Computed values

Formula; Space group; Case; Theory; Result
PbMg3SeTe3; Pmm2; -; DFT-PBEsol; hole effective mass (harmonic mean over directions) 0.701 m_e
C3H7PO2; P-1; under 3 GPa; r2SCAN+D3(BJ); V/N 8.4 A^3/atom